DFT-LDA run on GaAlNP [P3m1], neutral Ga vacancy (next to 1 N and 3 P), under -1% of biaxial strain in the (0001) plane (on the ordered crystal's own axes), 32-atom cell finished: average outward displacement of the defect's nearest neighbors = -0.241 Å, displacement d_max of the most displaced host atom = 0.449 Å